DFT results

Compound; Case; Functional; Remark; Result
surface-hydroxylated (0001) α-Al2O3 (areal density of bridging OH = 15.3 nm⁻²); "C atom (in a molecule with no bond to the surface; bonded to O and 2 C; one of 2 alike) of intact adsorbed 2,2,6,6-tetramethyl-3,5-heptanedione (enol), surface coverage 0.73 nm⁻²"; r2SCAN on r2SCAN+rVV10 geometries; -; "Bader atomic charge q(C) in the electronic ground state 0.86 e; highest minus lowest initial-state C 1s core-level shift (CLS) among like atoms 0.11 eV"
clean c-TaN(100) with a distorted structure; "C atom (bonded to 3 H and C; one of 2 alike) of intact adsorbed Ru(EtCp)2, surface coverage 0.65 nm⁻²"; r2SCAN on r2SCAN+rVV10 geometries; "the thin slab distorts; the surface is metastable, as it has a lower form; a lower magnetic state wasn't used; partly dissociated, with a bond stretched by over 18%; a bond of the surface opens"; "Bader atomic charge q(C) in the electronic ground state -0.01 e; highest minus lowest initial-state C 1s core-level shift (CLS) among like atoms 0.06 eV"
bare Ir(111) slab; "C atom (bonded to 3 H and C; one of 3 alike) of intact adsorbed dicobalt hexacarbonyl tert-butylacetylene, surface coverage 0.63 nm⁻²"; r2SCAN on r2SCAN+rVV10 geometries; "partly dissociated, with a bond stretched by over 18%; at best metastable, as a reacted form is lower"; "Bader atomic charge q(C) in the electronic ground state -0.04 e; Bader charge on C in the core-hole state, including the charge of the hole -1.09 e; gain in QTAIM electron population of the adsorbate due to the core hole (exaggerates the charge transfer) 0.61; highest minus lowest initial-state C 1s core-level shift (CLS) among like atoms 0.17 eV"
bare Co(0001) slab; "C atom (in C2H5Zn; bonded to 3 H and C) of the adsorbed product of the step ZnEt2 → ZnEt* + Et*, surface coverage 1.19 nm⁻²"; r2SCAN on r2SCAN+rVV10 geometries; the product may have lower forms; Bader atomic charge q(C) in the electronic ground state 0.03 e
bare Cu(111) slab; "C atom (bonded to 3 H and O; C-O 1.40 Å) of intact adsorbed Al(OMe)3, surface coverage 1.14 nm⁻²"; r2SCAN on r2SCAN+rVV10 geometries; -; "Bader atomic charge q(C) in the electronic ground state 0.58 e; Bader charge on C in the core-hole state, including the charge of the hole -0.54 e; gain in QTAIM electron population of the adsorbate due to the core hole (exaggerates the charge transfer) 0.40"
bare NiSi(010), in the setting Pnma, whose b is the shortest axis; "C atom (bonded to 3 H and N; C-N 1.45 Å; one of 8 alike) of intact adsorbed Ta(NMe2)5, coverage 0.44 per nm²"; r2SCAN on r2SCAN+rVV10 geometries; "the thin slab distorts; the surface is metastable, as it has a lower form; at best metastable, as a reacted form is lower"; "Bader atomic charge q(C) in the electronic ground state 0.36 e; highest minus lowest initial-state C 1s core-level shift (CLS) among like atoms 0.68 eV"
Si(100)-(2×1), with one OH and one H on each dimer, and every OH on the same side of the row; "C atom (in a molecule with no bond to the surface; bonded to H, O and C) of intact adsorbed benzaldehyde, coverage 0.85 per nm²"; r2SCAN on r2SCAN+rVV10 geometries; "the surface is metastable, as it has a lower form; at best metastable, as a reacted form is lower"; Bader atomic charge q(C) in the electronic ground state 0.91 e
a-HfO2 with OH coverage of 6.7 nm⁻²; "C atom (bonded to 3 H and C; one of 3 alike) of intact adsorbed tBuNH2, surface coverage 0.84 nm⁻²"; r2SCAN on r2SCAN+rVV10 geometries; one small patch, and a learned potential made the glass; "Bader atomic charge q(C) in the electronic ground state -0.02 e; Bader charge on C in the core-hole state, including the charge of the hole -1.10 e; gain in QTAIM electron population of the adsorbate due to the core hole (exaggerates the charge transfer) 0.09; highest minus lowest initial-state C 1s core-level shift (CLS) among like atoms 0.30 eV"